Crystal	Space group	System	Method	Remark	Result
wurtzite AlN	P63mc	interstitial H, charge +1, no free-carrier scattering, 1e20 defects/cm³, averaged over directions	r2SCAN + T-matrix and Boltzmann transport	this method missed its lab check on dopants that give free carriers; the defect's scattering is probably a little low; rough, as an atom is too loosely held to be harmonic	reduction in lattice thermal conductivity at 300 K 61 %; defect contribution to the thermal resistivity at 300 K 4.5 m K/kW
HF/HCl-induced Si–O scission in Si(OH)2F-OSi(OH)3 (a cluster mimicking SiO2) in aqueous medium	-	explicit solvation by 3 extra waters, 1 molar etchant in preassociated form, associative channel	ωB97M-V/SMD//B3LYP-D4	this method missed its lab check	activation free energy at 25 °C (largest rise from the reactants or any earlier minimum) 37.4 kJ mol⁻¹; log₁₀(k_TST/s⁻¹) per bond (25 °C, [preassociated etchant] = 1 M) 6.2
gas-phase reaction [Ag(NMe2)]2 → 2 Ag(NMe2)	-	-	a collision-limit estimate on PBE0-D3(BJ)	not checked against measurements	upper limit of log10 k∞ (k∞ in s⁻¹) at 200 °C -0.9; upper limit of log10 k∞ (k∞ in s⁻¹) at 300 °C 2.6; upper limit of log10 k∞ (k∞ in s⁻¹) at 400 °C 5.1
gaseous Bi(NH2)3	-	name: triamidobismuth	binary-encounter-Bethe (BEB) theory on Hartree-Fock orbitals with an ωB97M-V threshold	not checked against measurements	σ_ion (total, electron impact, 10 eV) 0.289 Å²; σ_ion (total, electron impact, 12 eV) 0.904 Å²; σ_ion (total, electron impact, 15 eV) 2.39 Å²; σ_ion (total, electron impact, 20 eV) 4.97 Å²; σ_ion (total, electron impact, 30 eV) 8.66 Å²; σ_ion (total, electron impact, 50 eV) 11.7 Å²